When the band of the O-H stretch of weakly hydrogen-bonded OH bonded to Si (the lower in wavenumber of 2 such; one mode per cell) at the reacting site before the step O-H* + Ru(EtCp)(dmpd) → O-Ru(dmpd)* + EtCpH (dmpd = 2,4-dimethylpentadienyl) on α-cristobalite SiO2(101) surface with 4.9 single silanol groups per nm² (supercell cross-section 1.6 nm²) is calculated with rev-vdW-DF2 (remark: not checked against measurements), the absolute IR intensity A per cell (E-field perpendicular to the surface) is 17 km/mol.

We ran rev-vdW-DF2 on the band of the Hf-N stretch of NH2 bonded to Hf (the higher in wavenumber of 2 such; one mode per cell) at the reacting site after the step N-HfCl2(NH2)* + NH3 → N-HfCl(NH2)2* + HCl (earlier: HfCl4 binds at N-H and loses Cl as HCl, then NH3 replaces the grafted group's Cl with NH2, releasing HCl) on β-Si3N4(0001) with 6.0 NH2 and 6.0 NH per nm² (1.5 nm² cell) (remark: not checked against measurements; the product may have lower forms; less sure, as it couples to atoms that were held) and found that its absolute IR intensity A per cell (E-field perpendicular to the surface) is 9.6 km/mol.

We ran r2SCAN+rVV10 on the band of the Si-H stretch of SiH bonded to three Si (2 modes per cell) at the reacting site after the step SnH4(g) → SnH3* + H* (at two bonded surface atoms (bare Si and bare Si)) on Si(110) slab with H atoms on the remaining surface sites (supercell cross-section 1.3 nm²) (remark: not checked against measurements; the product may have lower forms) and found that its absolute IR intensity A per cell (E-field perpendicular to the surface) is 15 km/mol.

We ran rev-vdW-DF2 on the band of the antisymmetric deformation of CH3 bonded to C (2 modes per cell) at the reacting site after the step O-H* + ZnEt2 → O-ZnEt* + C2H6 on amorphous InGaZnO4 with 6.9 OH/nm² (supercell cross-section 1.2 nm²) (remark: not checked against measurements; one small patch, and a learned potential made the glass; the product may have lower forms) and found that its absolute IR intensity A per cell (E-field perpendicular to the surface) is 1.2 km/mol.